formula; space group; system; functional; remark; result
Ca2ZnNiRu; No. 8; -; DFT (PBEsol); -; "DOS within ~0.4 eV of EF 0.692 states/eV per atom; DOS spin polarization near EF -8.02 %; highest Gamma-point phonon wavenumber of the calculated cell 236.6 cm⁻¹; max. atomic spin moment ms 0.283 μ_B; ΔE_mix vs. Immm Ca2ZnNi2 and Immm Ca2ZnRu2 45 meV atom⁻¹"
L12 TiPd3; Pm-3m; -; r2SCAN+rVV10; -; DOS within ~0.4 eV of EF 0.793 states/eV per atom
Ca3MnCuO5; No. 44; -; r2SCAN+rVV10; -; "DOS within ~0.4 eV of EF 0.094 states/eV per atom; DOS spin polarization near EF -51.45 %; max. atomic spin moment ms 2.937 μ_B; ΔE_mix vs. Immm Ca3Cu2O5 and Immm Ca3Mn2O5 -22.73 meV atom⁻¹"
Sc3HfZr2Ni6; No. 12; -; DFT (PBEsol); doubtful: the cells may differ in a second way, such as a distortion that only some of them made, so their differences needn't come from the stated change; "DOS within ~0.4 eV of EF 0.887 states/eV per atom; highest Gamma-point phonon wavenumber of the calculated cell 240.1 cm⁻¹"
NbTi5C6; No. 164; uniaxially strained by +3% along [0001]; DFT (PBEsol); -; "DOS within ~0.4 eV of EF 0.230 states/eV per atom; ΔE vs. the undeformed cell 12.54 meV atom⁻¹; longitudinal stress in uniaxial tension (+) or compression (−) 13.27 GPa"
Ta2PdSb3; No. 115; -; DFT (r2SCAN); -; DOS within ~0.4 eV of EF 0.564 states/eV per atom
TaCu3; No. 123; in the FeCu3 lattice; PBEsol+SOC; -; DOS within ~0.4 eV of EF 1.247 states/eV per atom
LaYPd2; No. 6; -; MS-B86bl; -; DOS within ~0.4 eV of EF 0.672 states/eV per atom